Calculated properties

Crystal  Case  Theory  Remark  Result
methylated amorphous SiO2 as a model for SiOCH, with 2.8 Si–CH3 nm⁻² and 1.4 OH nm⁻²  reaction O-[C3H9Si]* + Si2Cl6 → O-Si(SiCl3)Cl2* + [C3H9Si]Cl at a full inhibitor layer of (dimethylamino)trimethylsilane (bound by SiMe3(NMe2) + H* → SiC3H9* + C2H7N; 0.7 per nm²), 1.45 nm² supercell  r2SCAN+rVV10  an unconfirmed saddle; one patch of a glass that a learned potential made; the slab may have a lower form  Bader charge of the reacting O atom at the transition state -1.69 e; Bader charge of the reacting Cl atom at the transition state -0.72 e
amorphous Al2O3 surface bearing 7.2 OH groups per nm²  reaction O-[C3H9Si]* + Mo(NtBu)2(NMe2)2 → O-Mo(NtBu)2(NMe2)* + [C3H9Si]NMe2 (Mo(NtBu)2(NMe2)2 = bis(tert-butylimido)bis(dimethylamido)molybdenum) at a full inhibitor layer of (dimethylamino)trimethylsilane (bound by SiMe3(NMe2) + H* → SiC3H9* + C2H7N; 2.7 per nm²), less one molecule per cell,, 1.11 nm² supercell  r2SCAN+rVV10  one patch of a glass that a learned potential made; the slab has a lower form  Bader charge of the reacting O atom at the transition state -1.49 e; Bader charge of the reacting Si atom at the transition state 2.97 e; Bader charge of the reacting Mo atom at the transition state 2.34 e; Bader charge of the reacting N atom at the transition state -1.39 e
amorphous HfO2 surface bearing 6.7 OH groups per nm²  reaction [C4H9O3P]H* + MoO2Cl2 → [C4H9O3P]MoO2Cl* + HCl at a full inhibitor layer of butylphosphonic acid (bound by BuPO3H2 + OH* → PC4H10O3* + H2O; 3.3 per nm²), 1.19 nm² supercell  r2SCAN+rVV10  an unconfirmed saddle; one patch of a glass that a learned potential made  Bader charge of the reacting O atom at the transition state -1.44 e; Bader charge of the reacting H atom at the transition state 0.53 e; Bader charge of the reacting Mo atom at the transition state 2.62 e; Bader charge of the reacting Cl atom at the transition state -0.57 e